Simulation summary

1. monoclinic IGZO (InGaZnO₄) [P2/m, No. 10], H-vacancy pair (Hᵢ–V_O), alloy with ordered site occupancy: r2SCAN (remark: v_O–H_i(+3) may not be converged) E_bind (V_O⁺² + Hᵢ⁺¹ ⇌ (V_O-Hᵢ)⁺³, isolated defects minus complex) -0.35 eV
2. Ge3O4 [P42/mbc], Cl on O's site, site 8g at 0.33 0.83 0.25: HSE06 (+1/0) level relative to the valence band maximum 2.33 eV, (+1/0) level's depth below the conduction band minimum 0.85 eV, (0/−1) level relative to the valence band maximum 2.55 eV, (0/−1) level's depth below the conduction band minimum 0.63 eV
3. D022 titanium trialuminide, dilute Rh impurity: r2SCAN (remark: it replaces Ti; with a chemical potential of -1.72 eV for the replaced atom) ΔH_sol (elemental solute reference) -1.89 eV
4. orthorhombic PtGeSe [Pca2₁, No. 29], vacancy on the Ge sublattice (V_Ge): r²SCAN with HSE06 band edges (+2/+1) level relative to the valence band maximum 0.69 eV, (+2/+1) level's depth below the conduction band minimum 0.16 eV, (+1/0) level relative to the valence band maximum 0.85 eV, (+1/0) level's depth below the conduction band minimum 0.00 eV